Calculated properties

compound & space group & case & method & remark & result \\
\hline
rutile TiO2 & P42/mnm & Cu on Ti's site, net spin 1 μB at charge -2 and 0 μB at charge -3 & HISS & the carrier changes its orbital on the way; depends on the cell's size; the host also self-traps holes; such barriers missed their lab check, and real ones can be far lower & Marcus capture barrier (hole capture at charge -3) 2.23 eV \\
glassy GeSe$_2$ & - & reaction Se-Se + CH3OH → Se-OCH3 + H-Se of one molecule with one Se-Se bond, bond length 2.34 Å at one typical site, Se under attack bonded to 1 Se and 1 Ge, leaving Se to 1 Se and 1 Ge, inclined 98° to the bond & r2SCAN+rVV10 & not checked against measurements; a learned potential made the glass; counted from a lower form of the glass & energy of the molecule beside the bond before it reacts (relative to the free gas and the empty glass) -0.55 eV \\
α-Al$_2$O$_3$ & - & Rh interstitial, charge +2, spin 1/2, about Ci symmetry, nucleus: Al with 6 O at 1.80 to 2.09 Å and 1 Rh at 2.27 Å, 2.27 Å from the atom with the most spin, mean of 2 alike & PBEsol on HSE06 geometries & - & quadrupole coupling eQVzz/h of ²⁷Al -3.79 MHz; net spin on the atom (in its Voronoi cell) -0.003 electrons \\
β-Ga$_2$O$_3$ & - & F-Ti pair (F$_{\mathrm{O}}$–Ti$_{\mathrm{Ga}}$), charge +1, spin 1/2, on the O site with 3 Ga at a mean 1.91 Å and the Ga site with 6 O at a mean 2.00 Å, about C1 symmetry, nucleus: O with 2 Ga at 1.83 to 1.93 Å and 1 Ti at 1.99 Å, 1.99 Å from the atom with the most spin & HSE06 & - & principal ¹⁷O hyperfine value (smallest in size) 0.12 MHz; principal ¹⁷O hyperfine value (middle in size) 6.44 MHz; principal ¹⁷O hyperfine value (largest in size) 8.71 MHz; core-polarization part of the isotropic ¹⁷O hyperfine coupling -0.02 MHz \\